Computed values

At the r2SCAN + a Boltzmann size-effect model level, Mg2Rh in I4/mmm (monocrystalline with (111) top facet, current flow along [1-10], zero surface specularity) (remark: not checked against measurements; its bulk resistivity comes from a calculation that missed its lab check) shows a 295 K resistivity of a 5 nm-thick film of 15.6 μΩ·cm, a 295 K resistivity of a 10 nm-thick film of 11.5 μΩ·cm and a 295 K resistivity of a 20 nm-thick film of 9.22 μΩ·cm.
According to r2SCAN + a Boltzmann size-effect model, LiPdIn2 in Fm-3m ((110)-oriented single crystal, current in the (110) plane at 90° to [1-10], completely diffuse boundary scattering at the surfaces) (remark: not checked against measurements; its bulk resistivity comes from a calculation that missed its lab check) has a 295 K resistivity of a 5 nm-thick film of 18.6 μΩ·cm, a 295 K resistivity of a 10 nm-thick film of 14.3 μΩ·cm and a 295 K resistivity of a 20 nm-thick film of 11.9 μΩ·cm.
According to r2SCAN + a Boltzmann size-effect model, Mg2Ni3Si Laves phase (monocrystalline with (10-10) top facet, current flow along [-12-10], zero surface specularity) (remark: not checked against measurements; its bulk resistivity comes from a calculation that missed its lab check) has a 295 K resistivity of a 5 nm-thick film of 46.2 μΩ·cm, a 295 K resistivity of a 10 nm-thick film of 34.9 μΩ·cm and a 295 K resistivity of a 20 nm-thick film of 28.9 μΩ·cm.
At the r2SCAN + a Boltzmann size-effect model level, C49 ZrSi2 ((010)-oriented single crystal, current in the (010) plane at 90° to [001], completely diffuse boundary scattering at the surfaces) (remark: not checked against measurements; its bulk resistivity comes from a calculation that missed its lab check) shows a 295 K resistivity of a 5 nm-thick film of 24.0 μΩ·cm, a 295 K resistivity of a 10 nm-thick film of 19.3 μΩ·cm and a 295 K resistivity of a 20 nm-thick film of 16.8 μΩ·cm.
At the r2SCAN + a Boltzmann size-effect model level, hR6-CaSi2 (monocrystalline with (10-10) top facet, current flow along [-12-10], zero surface specularity) (remark: not checked against measurements; its bulk resistivity comes from a calculation that missed its lab check) shows a 295 K resistivity of a 5 nm-thick film of 65.5 μΩ·cm, a 295 K resistivity of a 10 nm-thick film of 47.6 μΩ·cm and a 295 K resistivity of a 20 nm-thick film of 37.3 μΩ·cm.
At the r2SCAN + a Boltzmann size-effect model level, L12 Pt3Ag (monocrystalline with (111) top facet, current flow along [10-1], zero surface specularity) (remark: not checked against measurements; its bulk resistivity comes from a calculation that missed its lab check) shows a 295 K resistivity of a 5 nm-thick film of 14.1 μΩ·cm, a 295 K resistivity of a 10 nm-thick film of 11.9 μΩ·cm and a 295 K resistivity of a 20 nm-thick film of 10.6 μΩ·cm.
At the r2SCAN + a Boltzmann size-effect model level, CuBe in Pm-3m (orientation-averaged, single crystal, diffuse surface scattering (p = 0)) (remark: not checked against measurements; its bulk resistivity comes from a calculation that missed its lab check) shows a 295 K resistivity of a 5 nm-thick film of 9.69 μΩ·cm, a 295 K resistivity of a 10 nm-thick film of 6.89 μΩ·cm, a 295 K resistivity of a 20 nm-thick film of 5.35 μΩ·cm and a 295 K resistivity of a 50 nm-thick film of 4.40 μΩ·cm.
According to r2SCAN + a Boltzmann size-effect model, NiAs-type IrSn ((11-20)-oriented single crystal, current in the (11-20) plane at 90° to [0001], completely diffuse boundary scattering at the surfaces) (remark: not checked against measurements; its bulk resistivity comes from a calculation that missed its lab check) has a 295 K resistivity of a 5 nm-thick film of 15.4 μΩ·cm, a 295 K resistivity of a 10 nm-thick film of 12.1 μΩ·cm and a 295 K resistivity of a 20 nm-thick film of 10.2 μΩ·cm.